| formula | symmetry | theory | principal component of the electric field gradient at the chlorine site [×10²¹ V/m²] | (V_xx − V_yy)/V_zz at the Cl site | Cl NQCC (absolute value) [MHz] | max. NQR freq. (Cl) [MHz] |
|---|---|---|---|---|---|---|
| C13H13ClN2O3 | P21 | r2SCAN+rVV10 | 34.7 | 0.04 | 68.5 | 34.3 |